PBEsol predicts that the band of the Si-H stretch of SiH bonded to two Cl and Ge (one mode per cell) at the reacting site after the step SiH2Cl2(g) → SiHCl2* + H* (at two bonded surface atoms (bare Ge and bare Ge)) on Ge(110) with adsorbed H covering the rest of the surface (slab model with a cell area of 1.4 nm²) (remark: the product may have lower forms) has a ν̃_harm of 2151 cm^-1.